DFT results

Calculations on Na2CdTiO4 (100) (space group I-4) (d_slab = 7.6 Å) with hybrid DFT (HSE06) yield an ionization energy of 6.8 eV.